DFT results

Within DFT-HSE06, CdInPSe in R3m, #160 is found to have a calculated direct band gap of 1.36 eV and a calculated energy gap including spin-orbit interaction of 1.29 eV.
Within r2SCAN+rVV10, a neutral vacancy on the Te sublattice in Ag3BiTe4 in C2/m, #12 is found to have a total magnetic moment change ΔM upon vacancy formation of 0.00 Bohr magnetons.